Computed values

## (2×1) Si(100) with one hydrogen atom chemisorbed on each atom of the surface dimers, etch step Br2(g) → Br (on a further Si and a further Si) + Br (on a further Si), with the surface's Si-Si parted (the first reaction of Br2 near the Si-Si back bond of (*Si)2SiBr2; once the site has reacted with 1 HBr), computational cell spanning 1.18 nm² in the surface plane
r2SCAN+rVV10 results
scissile Br–Br bond length in the transition-state geometry: 2.55 Å